{"compound": "CdSnO₂", "space_group": "P4mm, #99", "method": "rev-vdW-DF2", "volume [Å³ per atom]": 17}
{"compound": "ordered ZnSe₀.₂Te₀.₈", "space_group": "Imm2, #44", "system": "+1.5% (001) biaxial strain", "method": "Stillinger-Weber (force field)", "volume [Å³ per atom]": 28}